Simulation summary

compound & case & method & IAO charge on Ti [e] & average IAO charge per Cl ligand [e] & OH2 ligand group charge from intrinsic atomic orbital analysis [e] & average IAO charge per hydroxide ligand [e] & IAO charge on the most positive H [e] & spin population at the Ti center \\
\hline
aqueous [TiCl3(OH)2(H2O)]²⁻ & distorted octahedral, doublet & ωB97M-V/SMD//B3LYP-D4 with no outer waters & 1.17 & -0.70 & 0.05 & -0.55 & 0.415 & 0.98 \\